First-principles data

formula & symmetry & theory & calculated E$_g$ [eV] \\
\hline
Fe$_4$AsP$_3$Se$_4$ & P1 & HSE06 & 1.20 \\